First-principles data

## SrZrCo4Ge4 in C2/m, +2.25% biaxial strain in the (010) plane
PBEsol results
theoretical band gap: 0.00 eV

## mercuric bromide (HgBr$_2$) in No. 137, biaxially strained by -3% in the (001) plane
PET-MAD-S 1.6+D3(BJ) (machine-learned potential) results
remark: without LO-TO splitting
top optical phonon: 171 cm⁻¹